Computed values

Task: estimate the PBEsol ΔSCF on r2SCAN+rVV10 geometries result for a surface Mo atom (bonded to H and 10 Mo; level with the adsorbate-free surface's top heavy atom) beside intact adsorbed Ta(NtBu)(NEt2)3 on bare Mo(110) surface (coverage 0.65 per nm²) (remark: its lab check passed, but had no case like this).
Answer: Mo 3d5/2 BE (vs. E<sub>F</sub>, one-point calibration to experiment) 227.63 eV and Mo 3d5/2 relative binding energy (substrate line set to zero) -0.26 eV